Computed values

Compound  Space group  Case  Method  Remark  Result
In  I4/mmm  r2SCAN structure  LAK + Boltzmann transport with a constant relaxation time  the same calculation in r2SCAN missed its lab check on Hall coefficients for a constant mean free path; the mean Hall coefficient's sign depends on the scattering that is assumed  initial slope dρ_H/dB of the ordinary Hall resistivity for B ∥ a at 295 K (negative if electron-like) -0.405 ×10⁻¹⁰ m³/C; R$_H$ (ordinary, B → 0, B ∥ c, T = 295 K, negative if electron-like) 0.304 ×10⁻¹⁰ m³/C; ordinary ⟨R$_H$⟩ (295 K, B → 0, orientation average) -0.169 ×10⁻¹⁰ m³/C
Mg$_4$Rh$_7$P$_6$  No. 229  r²SCAN geometry  r2SCAN with spin–orbit coupling + Boltzmann transport with a constant mean free path  the same calculation in r2SCAN missed its lab check  ordinary low-field Hall coefficient R$_H$ at 295 K (negative for electrons) 9.85 ×10⁻¹⁰ m³/C